Computed values

PBEsol run on antipolar orthorhombic (Pbca) HfO2 with Ga on 12.5% of the cation sites and Nb on 12.5% of the cation sites, stress-free, one quasi-random Hf24Ga4Nb4O64 cell (remark: not checked against measurements) finished: calculated electronic band gap (counting any defect levels) = 3.01 eV
r²SCAN+rVV10 run on wurtzite GaN containing 16.7 at.% gadolinium relative to total cations, film orientation (0001), -2% biaxial strain, single quasi-random Ga40Gd8N48 supercell, lowest unconstrained path located for switching 48 formula units (remark: 4f levels left out) finished: volume per cation at the transition state = 24.54 Å^3, c/a ratio at the transition state = 1.691, calculated electronic band gap (at the transition state) = 2.02 eV